1. B₆Co₂₁Ga₂ (Fm-3m, no. 225): optPBE-vdW (remark: doubtful: it includes the strain energy of another functional's geometry) formation energy -0.2 eV/atom
2. CdZn2STe2 (C222): hybrid DFT (HSE06) (remark: doubtful: it includes the strain energy of another functional's geometry) formation energy -0.5 eV/atom
3. Hf₂P₂Pd (P6₃/mmc, no. 194): r2SCAN+SOC (remark: doubtful: it includes the strain energy of another functional's geometry) formation energy -1.1 eV/atom
4. Au₄MnNi₆Pd (Pmm2, no. 25): MACE-MPA-0 (machine-learned potential) formation energy 0.1 eV/atom
5. Li2NiCu9 (P-3m1): hybrid DFT (HSE06) formation energy 0.0 eV/atom
6. Mg3ZnN (Pm-3m): RPA@r2SCAN formation energy -0.3 eV/atom
7. MgSe₂Zr (P6₃/mmc, no. 194): hybrid DFT (HSE06) (remark: doubtful: it includes the strain energy of another functional's geometry) formation energy -1.4 eV/atom
8. Ge₄Se₂SnTe₃ (R3m, no. 160): DFT (r2SCAN) formation energy -0.1 eV/atom
9. Hf4MoWSi4 (P4/m): PET-OMat-S (machine-learned potential) formation energy -0.7 eV/atom
10. FeTaO4 (C2/m): WC (remark: doubtful: it includes the strain energy of another functional's geometry) formation energy -2.1 eV/atom
11. La2SbTe3 (P4/nmm): DFT (r2SCAN) formation energy -1.6 eV/atom
12. C₇Nb₂Ta₄V (R3m, no. 160): hybrid DFT (HSE06) formation energy -0.7 eV/atom
13. AlY₂Zn₂ (P4/mbm, no. 127): BLYP (remark: doubtful: it includes the strain energy of another functional's geometry) formation energy -0.4 eV/atom
14. InSc2AlO6 (Cm): DFT-PBEsol formation energy -2.9 eV/atom
15. Pd₆Sb₂Si (P-62m, no. 189): DFT (LDA) (remark: doubtful: it includes the strain energy of another functional's geometry) formation energy -0.5 eV/atom
16. F₇In₂K (Cmmm, no. 65): vdW-DF2 (remark: doubtful: it includes the strain energy of another functional's geometry) formation energy -2.8 eV/atom
17. GeIn₄Pb₃Te₄ (Pm, no. 6): PET-OMAD-S (machine-learned potential) (remark: doubtful: it includes the strain energy of another functional's geometry) formation energy -0.1 eV/atom
18. InTi₃ (I4/mmm, no. 139): vdW-DF3-opt2 (remark: doubtful: it includes the strain energy of another functional's geometry) formation energy -0.1 eV/atom
19. Co₃Cu₂NiPt₂Ru₈ (I4mm, no. 107): SevenNet-l3i5 (machine-learned potential) formation energy 0.2 eV/atom
20. Nb₂S₈SnTi (Cm, no. 8), 2D sheet, number of layers: 1: rVV10 formation energy -0.9 eV/atom
21. MgRuO4 (P2/c): DFT-PBEsol formation energy -1.5 eV/atom
22. LiNaSSe₃V₂ (C2/m, no. 12): hybrid DFT (HSE06) formation energy -1.1 eV/atom
23. Hg₂In₃P₃S₃Zn (Cm, no. 8): hybrid DFT (HSE06) formation energy -0.4 eV/atom
24. BiP₃Sb₂Sc₆ (C2/m, no. 12): rMS-RPBEl (remark: doubtful: it includes the strain energy of another functional's geometry) formation energy -1.2 eV/atom
25. MgCdSn8Te10 (P4/m): PET-MAD-S 1.6 (machine-learned potential) formation energy -0.4 eV/atom
26. MoS₄V (C2/m, no. 12): optB88-vdW (remark: doubtful: it includes the strain energy of another functional's geometry) formation energy -1.1 eV/atom
27. Ca2HgI4 (R-3m): rVV10 formation energy -1.7 eV/atom
28. HfNiAuAl (P-3m1): DFT (r2SCAN) formation energy -0.6 eV/atom
29. calcium orthostannate (Pbam, no. 55): r2SCAN+rVV10 formation energy -2.8 eV/atom
30. Br₄H₄Hf₄S₃Te (R3m, no. 160): RPA@r2SCAN formation energy -1.3 eV/atom
31. Ga₃Nb₄Ta (I4/mcm, no. 140): GAM (remark: doubtful: it includes the strain energy of another functional's geometry) formation energy -0.5 eV/atom
32. Br₂ISc (C2/m, no. 12), 2D sheet, number of layers: 1: r2SCAN+D3(BJ)-ATM+SOC (remark: doubtful: it includes the strain energy of another functional's geometry) formation energy -2.0 eV/atom